Calculations on an O atom (bonded to 2 Ga and 1 Zn at 1.85 to 1.93 Å) in non-crystalline InGaZnO4 (quenched sample no. 5, free of defects) with r2SCAN with semicore states (remark: such values missed their lab check; a learned potential made the glass) yield an electric quadrupole coupling constant C_Q of the O-17 nucleus of 5.77 MHz.